Calculated properties

PBEsol gives In at the Σ13 (431)[-111] symmetric tilt grain boundary in bcc Mo (one solute atom per 1.01 nm²) (remark: only its sign in r2SCAN was checked against measurements) a Rice-Wang strengthening energy per solute atom (positive = strengthening, negative = embrittling), solute left at its as-cleaved site of -1.43 eV.